Ca5FePb3 in P63/mcm
functional: r²SCAN
fractional change in magnetic moment per fractional change in volume: 0.35
bulk modulus: 35.0 GPa

Dy3Sc2S7 in C2/m
functional: r²SCAN
formation energy: -2.33 eV/atom

La5SSb4 in I4/m
functional: r²SCAN+rVV10
spectral extent of optical hyperbolicity: 0.00 eV
average imaginary part of the interband relative permittivity (800–2500 nm): 2.6

GaLaSnY in Amm2
functional: r²SCAN
size of the spin moment per yttrium atom with spin-orbit interaction included: 0.16 μ_B

InS6Y3 in Pnnm
functional: r²SCAN
electron effective mass me* along the c direction: 0.34 m_0
me* along a: 0.63 m_0
effective mass of electrons along the crystallographic b axis: 1.7 m_0

SrRuO3 (SRO) in P63mc
functional: r²SCAN with spin–orbit coupling
MAE per unit volume: -13.9 MJ/m³
MCA energy: -6.0 meV per magnetic atom
measured: SrRuO3 (orthorhombic, Pnma): magnetic anisotropy constant 0.64 MJ/m³ (0 K)

Ba2In3Mg4Zn in P-4m2
functional: r²SCAN
avg. Bader vol. (Ba): 30.9 Å^3
avg. Bader vol. (Mg): 10.8 Å^3
avg. Bader vol. (Zn): 34.6 Å^3
avg. Bader vol. (In): 50.8 Å^3

AsGeIr2Sr in I4mm
functional: r²SCAN
C11: 208 GPa
C12: 81.4 GPa
C13: 55.0 GPa
C33: 64.7 GPa
C44: 27.7 GPa
C66: 93.9 GPa

Cr2S3 in R-3c
functional: r²SCAN
Cr 3d electron count per atom (filled states): 4.7
mean energy of the filled chromium 3d states measured from the valence band edge: -2.51 eV
S 3p electron count per atom (filled states): 4.7
mean energy of the filled sulfur 3p states measured from the valence band edge: -3.33 eV

MoTa6W2 in C2/m
functional: r²SCAN
computed energy band gap: 0.00 eV

C9H18AgClN6S3 in R3c
functional: HSE06
computed energy band gap: 4.50 eV

FeH8Mg2Na2 in Pbam
functional: r²SCAN
Fe 3d electron count per atom (filled states): 7.3
mean energy of the filled iron 3d states measured from the valence band edge: -0.84 eV
H 1s electron count per atom (filled states): 1.5
mean energy of the filled hydrogen 1s states measured from the valence band edge: -3.68 eV

AlMg in Cmcm
functional: r²SCAN
unsigned quadrupole coupling constant (QCC) of Al: 4.79 MHz
highest Al NQR frequency: 1.41 MHz

BiHfNb in C2/m
functional: r²SCAN
Bi 6p electron count per atom (filled states): 3.4
EF-referenced center of mass of the occupied Bi 6p partial DOS: -2.94 eV

NbSeTe in P3m1
functional: r²SCAN+rVV10
ε″ (interband, 3 eV): 7.6
ε″ (interband, 5 eV): 10

Br4KTi in P-1
functional: r²SCAN+U+rVV10 shifted to the HSE06 gap
index of refraction at 22° to the a-axis for a wavelength of 589 nm: 1.86
refractive index along the c axis at 589 nm: 1.96
refractive index for 589 nm light polarised at an angle of 31° to the b-axis: 2.07

AsBiSr in Cmcm
functional: r²SCAN+rVV10
L* (CIELAB colour): 82
CIELAB red-green coordinate a*: -3
CIE b*: 17
chroma (C*ab): 17

Ba6Sr3Pt in Cmcm
functional: r²SCAN
formation energy: -0.23 eV/atom

K3Se3Si in C2/m
functional: r²SCAN+rVV10 shifted to the HSE06 gap
static index of refraction (electronic only): 2.04
ε_inf: 4.15
refractive index n (λ = 589 nm): 2.13
double refraction at long wavelengths: 0.081
Δn(589 nm): 0.090
Abbe coefficient: 15

As2Rb3Sc in Ibam
functional: r²SCAN+rVV10
electron density-of-states effective mass: 0.44 m_0
NC (300 K): 7.2e+18 per cm³
splitting between the lowest and second-lowest conduction bands: 0.64 eV
mh*: 0.86 m_0
density-of-states mass md* for holes: 1.2 m_0
300 K effective density of valence-band states NV: 3.4e+19 per cm³

Ag2Br8KSb in P-1
functional: r²SCAN+rVV10
Fermi-level density of states: 0.32 per eV per atom

Cu2Ni in Cmcm
functional: r²SCAN
small-sphere absorption in water over the 400–700 nm range: 17 μm²/μm³
small-sphere absorption in water over the 700–1350 nm range: 4.2 μm²/μm³

orthorhombic lead dichloride
functional: r²SCAN with spin–orbit coupling
spin-orbit-induced spin splitting in the valence band: 0.00 meV
k-linear spin-splitting coefficient of the valence band: 0.00 eV Å
conduction-band spin splitting Δc: 0.00 meV
spin-splitting coefficient αCB: 0.00 eV Å

O5PuTl4 in I4/m
functional: r²SCAN+U
Pu 5f electron count per atom (filled states): 4.7
mean energy of the filled plutonium 5f states measured from the valence band edge: -2.26 eV
O 2p electron count per atom (filled states): 4.6
mean energy of the filled oxygen 2p states measured from the valence band edge: -2.75 eV